According to PET-OMat-S (machine-learned potential), SSc6Se7Y (space group P1) (short dopant–dopant distance) has a binding energy Eb of the defect pair (negative for attraction) of 0.192 eV.